amorphous In-Ga oxide (In:Ga = 2:1), Ga atom (bonded to 4 O; to 5 O without the defect; 2.42 Å from the defect) at interstitial H (charge -1; as a hydroxyl; nearest metals Ga at 2.4 Å, In at 2.5 Å, In at 2.7 Å, In at 2.7 Å and In at 2.8 Å)
functional: HSE06 on r2SCAN geometries
remark: such values missed their lab check; a learned potential made the glass; metals trap two of the electrons, and in HSE06 such forms are almost never as stable as charge +1
⁷¹Ga quadrupolar coupling constant C_Q: 21.8 MHz

hydroxylated α-cristobalite SiO2(101) (4.9 OH/nm², single silanols), etch step (*CH2)SiF3 + HF(g) → *CH3 + SiF4(g) (HF breaking the last Si-C back bond), lateral cell size: 1.63 nm²
functional: HSE06-D3(BJ)//r2SCAN+rVV10 with a ωB97M-V cluster correction
remark: r2SCAN+rVV10 missed its lab check on barriers
forward barrier from the adsorbed state: 2.04 eV
transition-state energy relative to the separated reactants: 1.46 eV
reverse activation energy relative to the adsorbed products: 2.67 eV

elementary step HCOOH* → COOH* + H* on Br-covered Mo(321) with 6.3 preadsorbed Br atoms per nm², periodic surface cell of 1.11 square nanometres
functional: RPBE//rev-vdW-DF2
remark: any barrier to entering the layer is left out
Ea,app (from the gas-phase reactant): 0.62 eV

amorphous GaZnO_x (Ga/Zn = 1/1), Zn atom (bonded to 4 O; 3.41 Å from the defect) at an O vacancy holding two H (charge 0; as two H on metals; the missing O was bonded to 2 Ga and 1 Zn; nearest metals Ga at 1.8 Å, Ga at 2.1 Å, Zn at 2.1 Å, Ga at 3.5 Å and Zn at 3.7 Å)
functional: r2SCAN
remark: such values missed their lab check; a learned potential made the glass
C_Q (e²qQ/h) of ⁶⁷Zn: 16.2 MHz
η (EFG): 0.07

MeOH adsorbed on β-Si3N4(0001) with 6.0 Si-H and 6.0 NH per nm², undissociated, 0.67 molecules/nm²
functional: rev-vdW-DF2//r2SCAN+rVV10
remark: not checked against measurements
adsorbate binding energy Eb (more negative = stronger binding): -0.47 eV

interstitial O near the interface of SiO2 on Si0.75Ge0.25(001) strained to Si, 7.0 Å into the Si0.75Ge0.25 from interface 2, bonded to 2 Si at charge 0
functional: HSE06
remark: one site in one model; shallow levels aren't counted
q (E_VBM ≤ EF ≤ E_CBM, Si0.75Ge0.25): 0.00 e

Cl/Au(111) with 13.7 Cl atoms nm⁻² adsorbed on the originally clean surface, reaction 1/2 Cl2(g) → Cl(surface), in-plane supercell area: 0.87 nm2
functional: RPBE//r2SCAN+rVV10
remark: r2SCAN+rVV10 missed its lab check; a rebuilt layer, which a real surface needn't reach
average reaction energy from zero to this coverage: -0.35 eV
interval-averaged reaction energy (coverage from 10.3/nm² to the current coverage): -0.15 eV

hydrogen-passivated Si(100)-2×1 surface with one hydrogen atom on each dimer atom, etch step (*Si)2(*SiH)Si• + NF3(g) → (*Si)2(*SiH)SiF + NF2(g) (the dangling bond taking F from NF3), lateral cell size: 1.18 nm²
functional: r2SCAN+rVV10
Si-F distance at the transition state (a bond that the reaction forms): 2.59 Å
fluorine–nitrogen separation in the transition state for the bond that breaks: 1.53 Å
lower limit on the imaginary-mode frequency νi at the saddle point: 424 cm-1

molybdenum on the scandium sublattice at the (113)[1-10] symmetric tilt CSL boundary (Σ = 11) in the L1_2 phase of Al3Sc, solute swapped for a Sc atom 1.5 Å from the plane of the boundary, one per 1.11 nm² of boundary area
functional: r2SCAN
remark: not checked against measurements
ΔE_seg from a substitutional site in bulk Al3Sc (negative = attractive): -0.83 eV

2H-tungsten diselenide (space group P63/mmc), Cl–N defect pair (Cl_{Se}–N_{Se}), 2H polytype, at the measured lattice, charge 0, C3v symmetry, local vibrational mode: the 2nd highest of 3
functional: r2SCAN
harmonic ¹⁴N → ¹⁵N isotope shift for the defect N atom: -17.7 cm-1
³⁵Cl→³⁷Cl isotope shift of the harmonic frequency at the defect's Cl: -0.7 cm-1

AlH(CH3) adsorbed on Al-terminated θ-CuAl2(001) precovered with 1.1 iPr-amd per nm², 1.83 nm² cell, iPr-amd: N,N'-diisopropylacetamidinate
functional: optB88-vdW//rev-vdW-DF2
remark: the same calculation in rev-vdW-DF2 missed its lab check on clean surfaces
reaction energy for formation from Al(s) and CH4(g): -0.09 eV

amorphous multicomponent oxide with In, Ga and Zn cations in a mole ratio of 3:1:1, O atom (bonded to 2 In and 1 Ga; to 3 In and 1 Ga without the defect; 3.23 Å from the defect) at interstitial H (charge -1; as a hydroxyl; nearest metals In at 2.4 Å, In at 2.7 Å, In at 2.7 Å, In at 3.0 Å and Ga at 3.2 Å)
functional: r2SCAN
remark: such values missed their lab check; a learned potential made the glass; the structure isn't a minimum in HSE06; it may ionize in a larger cell; metals trap two of the electrons, and in HSE06 such forms are almost never as stable as charge +1
¹⁷O C_Q: 5.89 MHz
η (EFG): 0.10

BAs (F-43m) at a substitutional O doping level of 5.7×10²⁰ cm⁻³ (As-site dopant fraction x = 1.56%), non-SOC calculation, ordered array of charge-neutral dopants, local symmetry C2v, undoped lattice constants from r2SCAN
functional: LAK on r2SCAN geometries
remark: not checked against measurements; another form is close in energy, and other methods may prefer it
calculated HOMO–LUMO gap of the doped supercell over the sampled k-points: 0.302 eV

adsorbate-free Cu(110), recoil ejection of Cu from the surface, cell 0.72 nm², 0 K, top Cu atom (the highest in the slab, 7 Cu-Cu bonds to the surface) recoiling with 10.89 eV at 50° from the outward normal, azimuth random and open, single trajectory
functional: r2SCAN molecular dynamics
remark: may be off, as the trajectory didn't conserve energy well
normal component of the Cu kinetic energy after 13.96 fs: 4.30 eV
normal component of the Cu kinetic energy after 28.53 fs: 3.95 eV
normal component of the Cu kinetic energy after 43.4 fs: 3.29 eV
normal component of the Cu kinetic energy after 60.38 fs: 2.64 eV
normal component of the Cu kinetic energy after 79.55 fs: 1.89 eV
normal component of the Cu kinetic energy after 103.18 fs: 1.11 eV

H elimination from adsorbed SiH2I2 to adsorbed SiHI2 on Si-terminated RhSi(011) (MnP-type, lattice axes b < a < c) carrying 10.1 F/nm², periodic surface cell of 1.58 square nanometres
functional: RPBE//rev-vdW-DF2
remark: the layer has a lower arrangement that the search missed; the barrier may be too high, as the path starts above the reactants' lowest state; the surface itself rearranges; counts from the reactant's rearranged layer; the top may be too high, as its layer is in a higher form than the reactant's; may include a further rebuilding of the surface; the clean surface's value is doubtful
ΔΔE_TS (covered − clean, each vs. gas phase): 2.18 eV

bare Co(0001) slab, surface Co atom (bonded to H and 9 Co, and to N of the adsorbate; 0.2 Å above the adsorbate-free surface's top heavy atom) beside the adsorbed product of the step NMe2* → MeN=CH2* + H* (earlier: NMe2 is adsorbed alone), adsorbed at a surface density of 1.19 × 10¹⁴ per cm²
functional: r2SCAN on r2SCAN+rVV10 geometries
remark: the product may have lower forms
Bader atomic charge q(Co) in the electronic ground state: 0.26 e
final-state Bader charge of Co, including the core-hole charge: 0.12 e
local spin moment ms(Co) in the ground state: 1.80 μ_B
spin magnetic moment localised on the cobalt site with the core-level vacancy present: 0.49 μ_B

surface obtained by adsorbing 10.9 HCl per nm² on the bare (001) face of anatase TiO2, in-plane supercell area: 1.28 nm2
functional: r2SCAN+rVV10
remark: a rebuilt layer, which a real surface needn't reach; the starting surface has a lower form
q_O from Bader analysis before modification, averaged over surface O that will bond to 1 added H: -1.14 e
mean atoms-in-molecules (AIM) Bader charge after the modification for surface O having 1 added H in its coordination shell: -1.24 e
mean O–Ti back-bond length before modification, for back bonds that stay intact, surface O bonded to 1 of the added H: 1.960 Å
mean O–Ti back-bond length after modification, intact back bonds of surface O bonded to 1 added H: 2.001 Å

one adsorbed iridium atom at a step with a triangular microfacet (B type) on the (0001) surface of hafnium
functional: transition-state theory on RPBE with PBEsol's prefactor
remark: the same calculation in r2SCAN+rVV10 missed its lab check on barriers; the adatom is metastable, as it's lower once it enters or rearranges the surface
ledge-diffusion hop rate per path along the step bottom at 25 °C: 2.7e+08 s⁻¹
ledge-diffusion hop rate per path along the step bottom at 100 °C: 1.6e+09 s⁻¹
ledge-diffusion hop rate per path along the step bottom at 250 °C: 1.2e+10 s⁻¹
ledge-diffusion hop rate per path along the step bottom at 400 °C: 3.6e+10 s⁻¹

bare rhodium (111) substrate, band of the Zn-C stretch of CH2 bonded to C and Zn (one mode per cell) at the reacting site after the step ZnEt2 → ZnEt* + Et*, slab model with a cell area of 1.0 nm²
functional: PBEsol
remark: not checked against measurements; the product may have lower forms
IR intensity per cell with the field normal to the surface: 2.6 km/mol

gallium nitride, Cd–Mg defect pair (Cd_{Ga}–Mg_{Ga}), charge 0, spin 1, about Cs symmetry, nucleus: Ga with 4 N at 1.90 to 1.95 Å, 3.98 Å from the atom with the most spin, mean of 2 alike
functional: HSE06
CQ(⁶⁹Ga): 16.8 MHz
quadrupole asymmetry parameter: 0.82
Voronoi spin population of the atom: -0.006 electrons
local s-channel spin population (PAW-sphere projection): -0.005 electrons
net p-electron spin within the atom's projector augmented-wave sphere: -0.008 electrons
atomic d spin population ρd (PAW sphere): 0.009 electrons

Hf0.5Zr0.5O2 (Pca2₁) doped with Ce at 12.5% of the cation sublattice, film orientation (001), biaxial strain +2%, one Hf14Zr14Ce4O64 SQS, switching path: uniform, via Pbcm, oxygen through the cation planes
functional: LDA
remark: not checked against measurements
ferroelectric switching barrier: 142.7 meV per formula unit
energy of the switched state relative to the initial state, with the dopant sites unchanged: 0.0 meV per formula unit
half the switched polarization along c: 71.9 μC cm⁻²

reactant complex of the gas-phase protolysis Cu(hfac)(cod) + CH3OH → Cu(CH3O)(cod) + Hhfac, singlet; Hhfac: hexafluoroacetylacetone (enol), cod: 1,5-cyclooctadiene, hfac: hexafluoroacetylacetonate
functional: PBE0-D3(BJ)//ωB97X-D3(BJ)
remark: not checked against measurements
relative enthalpy at 298 K (vs. separated reactants): -30.7 kJ/mol

the reaction Hf(NH3)Br3* → Hf(NH2)Br3* + H* on Hf/N-terminated HfN(100)
functional: optB88-vdW//rev-vdW-DF2
remark: this method puts whole depositions too far uphill
reaction energy for separately adsorbed reactants and products: -1.82 eV

o-hafnium oxide (space group Pca21), O–O defect pair (O_{i}–O_{i}), charge +2, at a 3-fold site of O, C1 symmetry, local vibrational mode: the highest of 3, mainly a stretch of O-O
functional: r2SCAN
share of the mode's kinetic energy (on the O with the shortest nearest-neighbour distance of the defect's 3): 0.55
mode kinetic energy fraction on O at 1.46 Å from the defect's O: 0.43